First-principles data

According to BEEF-vdW on rev-vdW-DF2 geometries, an ordered monolayer of the amine C18H39N (R-NH2 → RNH2*, R = octadecyl) on unmodified platinum (111) (remark: this kind of calculation missed its lab check) has a packing density with the lowest energy per molecule among 3.75, 4.28 and 5 of 3.75 molecules/nm². At the LAK on r2SCAN geometries level, a Zn atom (bonded to 4 O; 3.71 Å from the defect) at an O vacancy holding one H (charge -1; as H on metal; the missing O was bonded to 3 Ga; nearest metals Ga at 1.9 Å, Ga at 2.0 Å, Ga at 2.5 Å, Ga at 2.9 Å and Zn at 3.0 Å) in amorphous GaZnO_x (Ga/Zn = 5/1) (remark: such values missed their lab check; a learned potential made the glass; metals trap two of the electrons; includes a lasting rearrangement of the glass) shows a ⁶⁷Zn NQCC (C_Q) of 27.8 MHz. At the optB88-vdW//rev-vdW-DF2 level, the reaction Al(CH3CH(CH2)CH3)2Cl* → Al(CH3CH(CH2)CH3)Cl* + CH3CH(CH2)CH3* on Al/Cu-terminated η2-CuAl(001) (axes b < c < a) (remark: the same calculation in rev-vdW-DF2 missed its lab check; no saddle was found on the path) shows a top of the proposed energy profile, referenced to the adsorbed reactant of 0.17 eV and an E_max(proposed path) − E(gas-phase reactant) of -1.96 eV. According to DFT (LDA), SrHfO3 (perovskite, 8 f.u. cell, 1 Ge in place of Hf) (equilibrium P-1 lattice, pseudocubic axes a, b, c from shortest to longest) (remark: not checked against measurements; functionals give different space groups) has a lattice constant a of 4.002 Å, a lattice constant b of 4.005 Å, a length of lattice vector c of 4.009 Å, a formula unit volume Vfu of 64.25 Å^3, a mean octahedron–anion–octahedron bond angle of 158.3 degrees and a largest absolute difference between a cell angle and 90° of 0.1 degrees. At the DFT-r2SCAN level, Al0.75Sc0.25N in the flat-layer P6_3/mmc-type hexagonal structure (planarity imposed), with Zn on 2.08% and Zr on 2.08% of cation sites (cell and ions relaxed to zero stress, single Al34Sc12ZrZnN48 SQS cell) (remark: not checked against measurements) shows an E − Ewz of 122.8 meV per formula unit. According to HSE06 on r2SCAN geometries, a Ga atom (bonded to 4 O; 3.34 Å from the defect) at an O vacancy with two H 3.4 and 5.8 Å away (charge +2; as one H on metal and a hydroxyl; the missing O was bonded to 2 Ga and 1 Zn; the metals nearest to the vacant site are Ga at 1.7 Å, Ga at 2.0 Å, Zn at 2.2 Å, Ga at 3.3 Å and Zn at 3.4 Å) in amorphous Ga-Zn oxide (Ga:Zn = 2:1) (remark: such values missed their lab check; a learned potential made the glass; includes a lasting rearrangement of the glass; the sign means little, as η is near 1) has a ⁷¹Ga quadrupole coupling C_Q (eQV_zz/h) of 17.9 MHz. At the RPBE level, beryllium (space group P6_3/mmc) (under uniaxial tension along [10-10], all other stress components relaxed) (remark: not checked against measurements) shows a nominal tensile strain at the stress maximum of 20 %. At the r2SCAN+rVV10//rev-vdW-DF2 level, the reaction CH3Br* → CH3* + Br* on Si-terminated Mo5Si3(110) (remark: not checked against measurements) shows a reaction energy with each species adsorbed separately of -1.94 eV.